We ran DFT (r2SCAN) on Sr2SiO4 (space group I4/mmm) and found that its V/N is 12.0 Å³/atom. When scandium hafnium nitride (ScHf₂N₃) (space group P-3m1) is calculated with DFT (PBEsol), the V/N is 11.3 Å³/atom. We ran PET-MAD-S 1.6 (machine-learned potential) on the Nb-Ru-Pt compound Nb₄Ru₅Pt (space group C2/m) and found that its compression modulus is 217 GPa. When MgHfTiAg (space group P4mm) is calculated with optB88-vdW, the density of states within about 0.2 eV of the Fermi energy is 0.590 states/eV per atom and the mean Fermi velocity ⟨vF⟩ is 3.412 10⁵ m/s. When S₅Se₃Sn₂Zr₂ (space group P3m1) is calculated with r2SCAN+D3(BJ), the hole effective mass mh* harmonically averaged over directions is 0.357 m0. We ran hybrid DFT (HSE06) on the Au-Cu compound AuCu (space group Pm-3m) (-2.4% (001) biaxial strain) and found that its theoretical bandgap energy is 0.00 eV. When Bi₄SiTe₇ (space group P-3m1) is calculated with hybrid DFT (HSE06), the theoretical direct band gap is 0.923 eV. When HgSb2SeSCl2 (space group Cm) (-1% biaxial strain in the (100) plane) is calculated with DD-RSH-CAM (remark: doubtful: the step to a band edge, which was taken from another method's bands, may not hold here), the theoretical bandgap energy is 1.76 eV. When the Y-Zn-Al-Ga compound YZn₂AlGa (space group Pmm2) is calculated with PET-OMat-S (machine-learned potential), the energy relative to the Pma2 ordering is -0.727 meV atom⁻¹. When the Pt-Co compound Pt₇Co (space group Fm-3m) is calculated with PET-OMat-S (machine-learned potential) (remark: without LO-TO splitting), the highest-frequency Γ mode without LO–TO splitting is 194 cm^-1. When the W-Pd compound WPd₈ (space group I4/mmm) is calculated with DFT (PBEsol), the C33 is 291.8 GPa, the C44 is 113.9 GPa, the VRH Poisson's ratio is 0.336, the aggregate compressional wave velocity VP is 5.029 km s⁻¹, the isotropic aggregate VS is 2.500 km s⁻¹ and the θD from elastic constants is 342.1 K. When CuFeO2 (space group C2/m) is calculated with DFT (PBEsol), the distance from oxygen to the closest atom in its first coordination shell is 1.815 angstrom and the largest O–ligand distance in the first coordination shell is 2.050 angstrom. When wurtzite MgS (space group P63mc) is calculated with hybrid DFT (HSE06), the theoretical direct band gap is 4.545 eV. We ran hybrid DFT (HSE06) on palladium silver telluride (Pd₅Ag₂Te) (space group I4mm) (uniaxial strain ε = +2.4% along [001]) and found that its theoretical bandgap energy is 0.00 eV. When Cu₂Hf₂In₂SSe₅ (space group Pm) (uniaxial strain ε = -3% along [100]) is calculated with DFT (PBEsol), the V/N is 22.5 Å³/atom. When Re2S3Se (space group R3m) is calculated with vdW-DF3-opt2 (remark: doubtful: it relaxed to a cell whose proportions differ from the given one's by over 8%), the density of states within about 0.4 eV of the Fermi energy is 0.817 states/eV per atom. When the Mn-Fe-Co-Ni compound MnFeCo₃Ni₃ (space group P4mm) (+1.2% (001) biaxial strain) is calculated with PET-OMat-S (machine-learned potential), the V/N is 11.2 Å³/atom. We ran MS2 on the Cr-Ir compound CrIr (space group P4/mmm) (using the VIr cell parameters) and found that its theoretical bandgap energy is 0.00 eV. When Pb₅Se₂Sn₂Te₅ (space group R3m) (pressurized to 3 GPa) is calculated with DFT (r2SCAN), the V/N is 30.7 Å³/atom. We ran r2SCAN+D3(BJ) on C₁₆H₁₄IN₃S₂ (space group P1) (pressurized to 6 GPa) and found that its D_calc is 2.292 g/cm^3, its average distance from each atom to its closest neighbor is 1.212 angstrom, its distance from hydrogen to the closest atom in its first coordination shell is 1.069 angstrom, its largest H–ligand distance in the first coordination shell is 1.088 angstrom and its volumetric strain is -20.92 %. When the Ti-Ag-Ni compound Ti₃Ag₃Ni₂ (space group R-3m) is calculated with SevenNet-l3i5 (machine-learned potential), the compression modulus is 125 GPa. When In4Al2Sb3As3 (space group P-4m2) (+1.2% biaxial strain in the (001) plane) is calculated with DFT (r2SCAN), the onset energy of strong light absorption (abs. coeff. 10/μm) is 1.765 eV, the reflectance R at λ = 589 nm is 37.38 %, the real refractive index (589 nm) is 3.909, the real refractive index (193 nm) is 0.919 and the k (193 nm) is 2.290. When titanium germanide (Ti₈Ge) (space group I4/mmm) (uniaxial strain ε = -1% along [110]) is calculated with DFT (PBEsol), the V/N is 16.1 Å³/atom. We ran rVV10 on COTe (space group R3m) (uniaxial strain ε = -1% along [11-20]) (remark: doubtful) and found that its hole effective mass mh* harmonically averaged over directions is 1.380 m0.